HSE06 predicts that CoB (space group I41/amd) (remark: doubtful: it includes the strain energy of another functional's geometry) has an energy relative to the Cmcm structure of 26.97 meV/atom.
r2SCAN+SOC gives LaRhNiZn (space group R3m) a volume of 19 Å³/atom.